Calculated properties

Experimentally, unstrained NaNO2 (ferroelectric, Imm2) has a highest zone-centre phonon of 1320 cm⁻¹ (298 K, A1 internal mode nu1, only TO modes listed). PET-MAD-S 1.6 (machine-learned potential) predicts that NaNO2 in Imm2 (+4.5% shear strain between [001] and [100]) (remark: without LO-TO splitting) has a highest Γ-point phonon frequency of 1329 1/cm. DFT (LDA) gives RuPdZn2 in Pmm2 a bulk modulus B0 of 202 GPa.